Calculated properties

LDA predicts that Cd_Li in orthorhombic Li2MnBr4 (No. 65) (on 1 of 8 sublattice sites) has a largest on-site spin moment of 4.573 μB.
r2SCAN gives the (010) surface plane of orthorhombic Nb11Mo (No. 65) (d_slab = 13.8 Å) a work function Φ of 4.58 eV.
HSE06 gives the (101) surface plane of tetragonal Ir5ZnAl4 (No. 123) (d_slab = 11.7 Å) a calculated band gap of 0.00 eV.
r2SCAN+D4 predicts that the (010) surface plane of monoclinic CdZn3S2Se2 (No. 8) (d_slab = 5.9 Å) has a surface energy σ of 0.58 J m-2.